Computed values

[r2SCAN] orthorhombic CoNi₆Pd (Cmmm, No. 65), Co_Ni⁰ (site 2 of 3), 32-atom cell: D(E) averaged from about 0.4 eV below to about 0.4 eV above E_F = 1.029 states/eV per atom, spin polarization near the Fermi level = -73.18 %, total spin magnetic moment of the cell = 27.29 μB, highest spin moment of any atom = 1.993 μB
[PBEsol] tetragonal BLaNRh (P4/nmm, No. 129), Y_La, 1 in 8: D(E) averaged from about 0.4 eV below to about 0.4 eV above E_F = 0.217 states/eV per atom
[LAK] tetragonal MgP₂Pd₅Sr (P4/mmm, No. 123), Se_P, 1 in 8 (remark: doubtful: it includes the strain energy of another functional's geometry): substitutional energy = 0.3 eV
[r2SCAN+SOC] tetragonal PPd₅Sn (P4/mmm, No. 123), Sb_Sn, 1 in 4: D(E) averaged from about 0.4 eV below to about 0.4 eV above E_F = 0.417 states/eV per atom
[r2SCAN] HfZr5NbN7 (R3m), neutral Zr vacancy (site 2 of 5), 42-atom cell: D(E) averaged from about 0.4 eV below to about 0.4 eV above E_F = 0.295 states/eV per atom
[r2SCAN] trigonal Ni₅Pd (P3̄m1, No. 164): D(E) averaged from about 0.4 eV below to about 0.4 eV above E_F = 1.189 states/eV per atom, spin polarization near the Fermi level = -73.97 %, highest spin moment of any atom = 0.795 μB
[HSE06] scheelite lutetium(III) phosphate, (0 0 1) face, 11.0 Å film: IP = 8.4 eV
[r2SCAN] orthorhombic AgF₄Na (Fmmm, No. 69), K_Na, 1 in 4: lattice parameter a = 7.882 Å, b = 7.897 Å, lattice parameter c = 10.67 Å, average of the 8 shortest interatomic distances from the doping site = 2.597 Å, ΔV/V (per-atom volumes) = 6.268 %
[PBEsol] monoclinic Ga₂LaZn₄ (P2/m, No. 10): average volume per atom = 18 Å^3/atom
[r2SCAN] Cd7ZnS2Se6 (Pm): lattice parameter a = 7.375 Å, b = 4.243 Å, lattice parameter c = 14.08 Å
[MACE-MPA-0 (machine-learned potential)] monoclinic Hf₂MgN₅Zr₂ (Cm, No. 8): G_H = 133.9 GPa, E_VRH = 335.3 GPa, highest Γ-point phonon frequency of the simulation cell = 465.0 1/cm, mixing enthalpy with respect to I4/m MgHf₄N₅ and I4/m MgZr₄N₅ = -0.750 meV atom⁻¹, Poisson's ratio (Hill) = 0.252, longitudinal wave velocity of the polycrystalline aggregate = 6.680 km s⁻¹
[r2SCAN] ζ-Cu₁₀Sn₃ (P6₃/m, No. 176), Ni_Cu (site 1 of 4), 1 in 20 (remark: doubtful): D(E) averaged from about 0.4 eV below to about 0.4 eV above E_F = 0.243 states/eV per atom
[r2SCAN] monoclinic LaO₆Sr₂Ta (P2₁/c, No. 14), Sc_La, 1 in 4: lattice parameter a = 5.856 Å, b = 5.966 Å, lattice parameter c = 10.16 Å, average of the 6 shortest interatomic distances from the doping site = 2.164 Å, ΔV/V (per-atom volumes) = -3.280 %
[PBEsol] orthorhombic yttrium monosilicide (Cmcm, No. 63): average volume per atom = 21 Å^3/atom
[PET-OMat-S (machine-learned potential)] tetragonal Ga₆LaSc (P4/mmm, No. 123), Sn_Ga (next to 8 Ga and 4 La), 1 in 24: substitutional energy = 0.0 eV
[BEEF-vdW] trigonal Al₂Cu₃Pd₄ (P3̄m1, No. 164), (101̄1) face, 9.9 Å film: E_vac − E_F = 4.7 eV
[PBEsol] tetragonal Ag₃PdSc₄ (P4/mmm, No. 123), Ag_Sc⁰ (8-fold site), 32-atom cell: D(E) averaged from about 0.4 eV below to about 0.4 eV above E_F = 0.874 states/eV per atom
[HSE06] Cu₃Ni, (001) surface slab, about 13 Å thick ({10-10} on the underlying hexagonal axes), with Fe for the outermost Cu: E_vac − E_F = 4.3 eV
[PBEsol] trigonal F₆InMnV (P312, No. 149), (112̄0) face, 8.2 Å film: IP = 4.5 eV
[HSE06] YSc6GaN8 (Pmm2): lattice parameter a = 4.526 Å, b = 4.536 Å, lattice parameter c = 9.016 Å
[PBEsol+DMFT] orthorhombic B₂Fe₂OsZr (Cmmm, No. 65): highest long-lived on-site d-electron moment in the paramagnetic (PM) phase = 0.679 μB, largest instantaneous d-shell magnetic moment = 1.828 μB, mass enhancement m*/m = 1.723
[PBEsol] cubic SnTi₃ (Pm3̄m, No. 221), Ga_Ti, 1 in 24: D(E) averaged from about 0.4 eV below to about 0.4 eV above E_F = 1.354 states/eV per atom
[r2SCAN] orthorhombic Br₂Cl₂CuInTl (Cmcm, No. 63): D(E) averaged from about 0.4 eV below to about 0.4 eV above E_F = 0.417 states/eV per atom
[r2SCAN] trigonal tristrontium diarsenide (P3̄m1, No. 164), (0001) face, 13.5 Å film: IP = 2.9 eV
[rMGGAC] monoclinic Br₄CaLi₂ (C2/m, No. 12) (remark: doubtful): hole effective mass m_h* harmonically averaged over directions = 1.391 m₀
[PBEsol+SOC] HoNiBi (F-43m): total magnetic moment per atom = 1.2 μ_B/atom
[r2SCAN] orthorhombic Ca₂Co₃O₅ (Cmmm, No. 65): density = 4.763 g/cm3, average nearest-neighbor distance = 1.999 Å, lattice parameter a = 3.809 Å, b = 19.17 Å, lattice parameter c = 3.217 Å, Co–neighbour distance averaged over the 4 closest atoms = 1.906 Å
[PET-OMat-S (machine-learned potential)] Ga4AlAsSb4 (Cm): average volume per atom = 29 Å^3/atom
[PBEsol] monoclinic AuCa₂Pt (P2₁/m, No. 11): theoretical bandgap energy = 0.0 eV
[r2SCAN] monoclinic Si₁₇V₉Zn (C2, No. 5): lattice parameter a = 13.46 Å, b = 7.867 Å, lattice parameter c = 7.806 Å
[vdW-DF3-opt2] tetragonal IrPt (P4/nmm, No. 129), (1 0 0) face, 9.6 Å film (remark: doubtful: it includes the strain energy of another functional's geometry): specific surface energy = 2.8 J m-2
[r2SCAN] monoclinic potassium tetraiodoaurate(III) (P2₁/c, No. 14), Hᵢ⁰, 24-atom cell, from the pure elements: ΔE_f = 0.7 eV